Calculated properties

1. BaCa2MoO6 [#148]: r2SCAN Mo–O nearest-neighbor distance 1.93 Å, Ca–O nearest-neighbor distance 2.29 Å, Ba–O nearest-neighbor distance 2.70 Å